DFT results

Q: What does r2SCAN give for Bi2Pd(SeO3)4 (10-1) in P21/c, monoclinic (terminated by a half-occupied layer of Se2O4, with O, Bi, O, SeO, PdO2, SeO, O, Bi, O, Se2O4 and O beneath)?
A: The occupied surface-state level above the bulk VBM is 0.30 eV and the isotropic part of the surface stress tensor (positive for tension) is 0.5 N/m.

Q: What does r2SCAN give for Na2O2 (10-10) in P-62m, hexagonal (Na-terminated, with 2 O, Na and Na2O2 beneath)?
A: The occupied surface-state level above the bulk VBM is 0.93 eV and the isotropic part of the surface stress tensor (positive for tension) is -0.7 N/m.

Task: estimate the r2SCAN result for the (010) surface of IrF4 in Fdd2 (ending in half a plane of F over half a plane of F and Ir).
Answer: occupied surface-state level above the bulk VBM 0.10 eV, onset of empty surface states below the bulk CB edge 0.11 eV and isotropic part of the surface stress tensor (positive for tension) 0.5 N/m

Q: What does r2SCAN+rVV10 give for CuC5N2H5I (121) in P-1, triclinic (H-terminated, with I beneath)?
A: The occupied surface-state level above the bulk VBM is 0.11 eV and the isotropic part of the surface stress tensor (positive for tension) is 0.0 N/m.